DFT results

alpha-quartz SiO2, Na interstitial next to C replacing Si (Na_{i}–C_{Si}), ground-state structure at each charge state q; DFT-HSE06 (remark: the pair may not be bound; the supercell may bias an open shell's anisotropy; it may have changed its form; not checked against measurements); formation energy at -2% (001) biaxial strain relative to the unstrained crystal, charge state +2, Fermi level at the valence band maximum: -6 meV
HfSiO4 (I41/amd), P on Si's site next to Y on Hf's site, in its lowest form at each charge; DFT-HSE06 (remark: the supercell may bias an open shell's anisotropy; it may have changed its form; not checked against measurements); formation energy at -2% (001) biaxial strain relative to the unstrained crystal, charge state +1, Fermi level at the valence band maximum: 377 meV